Computed values

Calculations on a surface F atom (bonded to Si, and to Zr of the adsorbate; level with the adsorbate-free surface's top heavy atom; one of 2 alike) beside intact adsorbed ZrCl4 on Si(100)-(2×1), with one F on each dimer atom (coverage 0.85 per nm²) with r²SCAN+rVV10 (remark: at best metastable, as a reacted form is lower) yield a F-Si bond distance of 1.63 angstrom and a F(surface)-Zr(adsorbate) bond distance of 2.68 angstrom.